Formula & Symmetry & Case & Theory & Work function Φ [eV] \\
\hline
Os$_{2}$B$_{3}$ & #194 & (10$\bar{1}$0)-oriented surface, 5.1 Å slab & r2SCAN & 5.20 \\
Ta$_{4}$WSe$_{10}$ & #8 & two-dimensional structure, 1L & rVV10 & 5.38 \\
WNi$_{2}$ & #191 & (10$\bar{1}$0)-oriented surface, 10.5 Å slab & r2SCAN & 4.86 \\
Mg$_{2}$SeI$_{2}$ & - & substitutional Cl on the Se site in a sheet, 1/9 substitution & r2SCAN & 3.19 \\